Calculated properties

At the DFT-LDA level, the (100) surface of SmPt2Ge (Pnma) shows a work function φ of 3.10 eV.